Computed values

## HI adsorbed on Ru(0001) precovered with 1.3 hfac per nm², 1.59 nm² cell, hfac: hexafluoroacetylacetonate
rev-vdW-DF2 results
q_ads (Bader): 0.20 e
work function change upon adsorption, ΔΦ: -0.32 eV
top harmonic vibrational frequency of the adsorbed species: 1824 1/cm

## acac adsorbed on Al/Cu-terminated θ-CuAl2(101), acac: acetylacetonate
rev-vdW-DF2 results
q_ads (Bader): -1.02 e
Δφ on adsorption at 1.41 nm² per adsorbate: -0.88 eV
top harmonic vibrational frequency of the adsorbed species: 3120 1/cm

## SiH2I2 adsorbed on Si-terminated MnP-type RhSi(011) (axes b < a < c) precovered with 12.6 Si per nm², 1.58 nm² cell
rev-vdW-DF2 results
remark: the search may have missed a lower arrangement of the layer
q_ads (Bader): -0.01 e
work function change upon adsorption, ΔΦ: -0.20 eV
top harmonic vibrational frequency of the adsorbed species: 2186 1/cm

## CHN(CH)CH2CHN on the Co/Si-terminated (110) surface of CoSi2
rev-vdW-DF2 results
q_ads (Bader): -3.04 e
Δφ on adsorption at 1.21 nm² per adsorbate: -0.96 eV
top harmonic vibrational frequency of the adsorbed species: 3005 1/cm

## RhCl(CO)2 adsorbed on H-precovered Rh(211) with 11.2 H atoms per nm², surface cell area 1.07 nm²
rev-vdW-DF2 results
q_ads (Bader): -0.35 e
work function change upon adsorption, ΔΦ: 0.35 eV
top harmonic vibrational frequency of the adsorbed species: 2006 1/cm

## SiH2I_ad on the Si termination of tetragonal MoSi2(112) already bearing F adatoms at an areal density of 14.5 nm⁻², surface cell area 1.24 nm²
rev-vdW-DF2 results
remark: the surface itself rearranges; the layer rearranges into a higher form than its reference, and a lower one may exist; the layer has a lower arrangement that the search missed; may include a further rebuilding of the surface
q_ads (Bader): 0.24 e
work function change upon adsorption, ΔΦ: -0.60 eV
top harmonic vibrational frequency of the adsorbed species: 2193 1/cm

## CH3O adsorbed on Mo(110) precovered with 2.3 (EtCp) per nm², 1.75 nm² cell
rev-vdW-DF2 results
q_ads (Bader): -0.63 e
work function change upon adsorption, ΔΦ: -0.10 eV
top harmonic vibrational frequency of the adsorbed species: 3014 1/cm

## CH3CH(CH2)NC(CH3)NCH(CH3)CH3 on Co/Si-terminated CoSi(100) with 15.4 preadsorbed Si atoms per nm², surface cell area 1.56 nm²
rev-vdW-DF2 results
remark: the surface itself rearranges; the layer rearranges into a lower form than its reference; an adsorbed state may be short-lived; the layer is metastable
q_ads (Bader): -1.47 e
work function change upon adsorption, ΔΦ: -1.11 eV
top harmonic vibrational frequency of the adsorbed species: 3106 1/cm

## SiCl4 adsorbate on a C54-type TiSi2(111) slab with Si termination and 8.8 preadsorbed CH3 per nm², surface cell area 1.36 nm²
rev-vdW-DF2 results
remark: the surface itself rearranges; may include a further rebuilding of the surface
q_ads (Bader): -0.01 e
work function change upon adsorption, ΔΦ: -0.02 eV
top harmonic vibrational frequency of the adsorbed species: 592 1/cm

## MoI4 adsorbed on the Si-terminated Mo3Si(110) surface precovered with 8.9 Si atoms/nm², surface cell area 1.35 nm²
rev-vdW-DF2 results
q_ads (Bader): -0.58 e
work function change upon adsorption, ΔΦ: 0.19 eV
top harmonic vibrational frequency of the adsorbed species: 223 1/cm

## O3 on the monoclinic ZrO2(-111) facet, hydroxylated with 2.3 terminal and 2.3 bridging OH per nm² and carrying 2.3 H2O per nm², undissociated, 0.75 molecules/nm²
r2SCAN+rVV10 results
adsorbate net charge from Bader analysis: -0.25 e
adsorption-induced change in vacuum level, ΔE_vac: -0.10 eV

## RuO4/Al-terminated RuAl(100) with an H precoverage of 16.7 nm⁻², surface cell area 1.07 nm²
rev-vdW-DF2 results
remark: the surface itself rearranges; the layer rearranges into a higher form than its reference, and a lower one may exist
q_ads (Bader): -5.17 e
work function change upon adsorption, ΔΦ: -0.29 eV
top harmonic vibrational frequency of the adsorbed species: 566 1/cm

## W(NtBu)2(NMe2)2 adsorbed on Ge(100)-(2×1), with one Cl on each dimer atom, undissociated, 0.39 molecules/nm²
r2SCAN+rVV10 results
remark: the gap nearly closes, so it's sensitive to the cell and method
adsorbate net charge from Bader analysis: 0.08 e
adsorption-induced change in vacuum level, ΔE_vac: -0.10 eV

## NO adsorbed on bare rutile SnO2(110), coverage 0.78 per nm², intact
r2SCAN+rVV10 results
remark: a self-trapped state could be lower; the gap nearly closes, so it's sensitive to the cell and method
adsorbate net charge from Bader analysis: 0.30 e
adsorption-induced change in vacuum level, ΔE_vac: -0.87 eV
adsorbate spin magnetic moment from Hirshfeld partitioning (absolute value): 0.01 μB

## WO2Cl2* on CH3-precovered Si-terminated t-WSi2(112) (4.8 CH3 per nm²), surface cell area 1.24 nm²
rev-vdW-DF2 results
remark: the surface itself rearranges; the layer rearranges into a higher form than its reference, and a lower one may exist
q_ads (Bader): -2.00 e
work function change upon adsorption, ΔΦ: 0.49 eV
top harmonic vibrational frequency of the adsorbed species: 623 1/cm